clean (001) surface of monoclinic WO<sub>3</sub>, ordered monolayer of the phosphonic acid C12H11O3P (R-PO(OH)2 → RPO3H* + H*, R = biphenyl-4-yl, H* on a surface anion), 1.84 molecules/nm², 1 per cell by r²SCAN+rVV10 on rev-vdW-DF2 geometries (remark: not checked against measurements; protons moved, so the layer isn't quite the equation's product) -> grafting energy per molecule from the vapour onto the ungrafted surface (favourable when negative) -2.60 eV
a-InGaZnO<sub>4</sub> at a low density of 5.24 g/cm³, O atom (bonded to 2 In and 1 Ga; to 3 In and 1 Ga without the defect; 3.12 Å from the defect) at an O vacancy holding one H (charge +1; as H on metal; the missing O was bonded to 1 In, 2 Ga and 1 Zn; nearest metals Ga at 2.0 Å, Ga at 2.0 Å, Zn at 2.1 Å, In at 2.4 Å and Zn at 3.7 Å) by r2SCAN (remark: not checked against measurements; a learned potential made the glass; the structure isn't a minimum in HSE06; without the cell's charged background, about 0.2 eV higher per unit of positive charge; with the core hole its sign may differ) -> O 1s XPS binding energy shift (initial-state approximation) referenced to the mean of all O sites in the defect-free film 0.24 eV, initial-state contribution to the O 1s binding energy shift, referenced to the same atom with no defect present 0.14 eV
SiN* → N* + Si* on the Si-terminated (110) surface of Mo<sub>3</sub>Si by rev-vdW-DF2 -> nitrogen-silicon distance in the activated complex (bond being broken) 2.50 Å, absolute value of the transition-state imaginary frequency, frozen slab 74 1/cm, Bader charge on the adsorbate in the transition state (net) -1.56 e, ΔZPE‡ (forward) -0.03 eV
regular Si-Si bond near the Si<sub>4</sub>O<sub>5</sub>N<sub>2</sub>/Si(001) interface, 1.0 Å into the Si from interface 1, total charge 0, reaction: Si-Si + NH3 → Si-NH2 + H-Si by HISS (remark: one path at one site in one model; not checked against measurements) -> forward energy barrier 2.58 eV, back-reaction barrier, E<sub>b</sub>,rev 1.88 eV, E<sub>FS</sub> − E<sub>IS</sub> 0.70 eV
gas-phase dissociative electron attachment e⁻ + ZnEt(NMe2) → Zn(NMe2)⁻ + C2H5 by CCSD(T)//ωB97X-D3(BJ) (remark: not checked against measurements) -> 0 K thermochemical threshold energy 1.69 eV
NbO⁻ + NH<sub>2</sub> channel of dissociative attachment to NbO(NH<sub>2</sub>) in the gas phase by PBE0-D3(BJ)//ωB97X-D3(BJ) (remark: not checked against measurements) -> 0 K thermochemical threshold energy 2.58 eV
Pt (Fm-3m), C interstitial (C<sub>i</sub>), in 1 bar CH<sub>4</sub> + 1 bar H<sub>2</sub>, provided no compound precipitates by PBEsol on rescaled r²SCAN geometries (remark: the same calculation in r2SCAN missed its lab check on heats of solution; run without spin, though r2SCAN would give the crystal moments) -> log10 of the carbon solubility (atoms per host atom) at 100 °C -32.8, log10 of the carbon solubility (atoms per host atom) at 400 °C -15.8, log10 of the carbon solubility (atoms per host atom) at 800 °C -7.7
densified a-SiO<sub>2</sub> with one extra Cu atom, net charge 0, mean of per-cell minimum-energy sites by r2SCAN (remark: this method missed its lab check; the glass is a bond-switching model) -> distance from Cu to its nearest neighbor 1.81 Å
gaseous BCl(NEt2)⁺, singlet, cation of: chloro(diethylamido)boron by ωB97X-D3(BJ) -> net atomic charge of boron in the Hirshfeld scheme 0.36 e, net atomic charge of chlorine in the Hirshfeld scheme 0.18 e, stockholder (Hirshfeld) charge of the diethylamido ligand 0.46 e
gaseous InEtCl, name: chloro(ethyl)indium by CCSD(T)//ωB97X-D3(BJ) (remark: not checked against measurements) -> IP_vert 7.72 eV, adiabatic ionization potential 6.86 eV, E(neutral) − E(anion) with both at the neutral equilibrium geometry 1.69 eV, electron affinity E(optimized neutral) − E(optimized anion) 2.09 eV, negative-ion vertical detachment energy 2.32 eV
silicon monolayer on germanium (001)-(2×1), hydrogen-passivated away from the reaction site, reaction Cl* + H* → HCl(g) (recombinative desorption; both atoms leave one Si atom) with both atoms from the first of two neighbouring top atoms that aren't dimerised (SiH-Cl and SiH-H), in-plane supercell area 2.56 nm² by RPBE//r²SCAN+rVV10 (remark: not checked against measurements) -> net reaction energy to the desorbed, separated products 1.90 eV, reaction energy to the adsorbed products, before desorption 1.79 eV, desorption energy of the volatile product 0.11 eV
gas-phase dissociative ionization e⁻ + tBuNH2 → tBu + NH2⁺ + 2 e⁻, parent molecule: tert-butylamine by CCSD(T)//ωB97X-D3(BJ) -> 0 K thermochemical threshold energy 14.75 eV
amorphous Si<sub>3</sub>N<sub>4</sub> with 4.3×10¹⁴ cm⁻² NH<sub>2</sub> and 4.3×10¹⁴ cm⁻² NH, reaction N-H* + PH2(tBu) → N-PH2* + isobutane (PH2(tBu) = (tert-butyl)phosphine), 1.16 nm² periodic slab, gas held at 10 Pa by transition-state theory on r²SCAN+rVV10 (remark: this method missed its lab check on sticking probabilities; its edge-sharing tetrahedra may be unusually reactive; one patch of a glass that a learned potential made; the slab has a lower form; with estimated vibrations) -> log10(A / s⁻¹) for the reaction from the adsorbed state at 250 °C 11.4, base-10 logarithm of the unimolecular rate constant from the adsorbed state in s⁻¹ at 250 °C -15.6
isolated system of one neutral lithium atom and one neutral lutetium atom, lowest state found, referenced to the free atoms by scalar-relativistic CCSD(T) (remark: not checked against measurements) -> interaction energy at a separation of 0.4 Å 669.1 eV, interaction energy at a separation of 0.45 Å 479.6 eV, interaction energy at a separation of 0.5 Å 350.0 eV, interaction energy at a separation of 0.6 Å 197.3 eV, interaction energy at a separation of 0.7 Å 119.6 eV, interaction energy at a separation of 0.8 Å 76.26 eV
aqueous conversion of [RuOF4(H2O)] (octahedral, triplet) to [RuOF4(H2O)] (octahedral, singlet) by r²SCAN-D4/SMD//B3LYP-D4 with no outer waters (remark: not checked against measurements) -> ΔG⦵ at 25 °C 17.4 kJ mol⁻¹
AlCl3(ads) on clean W(110), not dissociated, surface concentration 0.88E14 cm-2 by vdW-DF2 (remark: the same calculation in r2SCAN+rVV10 missed its lab check; counts from the monomer, though the vapour can be largely dimers; at best metastable, as a reacted form is lower in r2SCAN+rVV10) -> adsorption energy, defined as E(adsorbate/surface) − E(surface) − E(free adsorbate) -1.66 eV